| crystal | method | remark | result |
|---|---|---|---|
| CHCHCHCHCH(ads) → CHCHCHCHC(ads) + H(ads) on the Co(0001) surface | harmonic transition-state theory on RPBE//rev-vdW-DF2 | - | log10 of the forward rate constant in s⁻¹ (200 °C) 10.0; log10 of the forward rate constant in s⁻¹ (300 °C) 10.6; log10 of the forward rate constant in s⁻¹ (400 °C) 11.0; log10 of the backward rate constant in s⁻¹ (300 °C, per site at unit coverages) 8.5 |
| elementary step Al(CH3)F* → AlF* + CH3* on Al-terminated γ-phase TiAl(110) | harmonic transition-state theory on RPBE//rev-vdW-DF2 | only an estimate, as no saddle converged | log10 of the forward rate constant in s⁻¹ (200 °C) 7.0; log10 of the forward rate constant in s⁻¹ (300 °C) 7.9; log10 of the forward rate constant in s⁻¹ (400 °C) 8.6; log10 of the backward rate constant in s⁻¹ (300 °C, per site at unit coverages) 11.4 |
| CH2OH(ads) → CHOH(ads) + H(ads) on the Rh(111) surface | harmonic transition-state theory on optB88-vdW//rev-vdW-DF2 | the same calculation in rev-vdW-DF2 missed its lab check on barriers | log10 of the forward rate constant in s⁻¹ (200 °C) 9.0; log10 of the forward rate constant in s⁻¹ (300 °C) 9.6; log10 of the forward rate constant in s⁻¹ (400 °C) 10.1; log10 of the backward rate constant in s⁻¹ (300 °C, per site at unit coverages) 7.0 |
| the reaction MoCl4* → MoCl3* + Cl* on Mo(110) | harmonic transition-state theory on RPBE//rev-vdW-DF2 | the barrier may be too low, as DFT didn't follow the whole path; it probably has a faster way to split | log10 of the forward rate constant in s⁻¹ (200 °C) 10.7; log10 of the forward rate constant in s⁻¹ (300 °C) 11.0; log10 of the forward rate constant in s⁻¹ (400 °C) 11.2; log10 of the backward rate constant in s⁻¹ (300 °C, per site at unit coverages) 11.4; log10 of the reaction probability per collision from the gas (300 °C) 0.0 |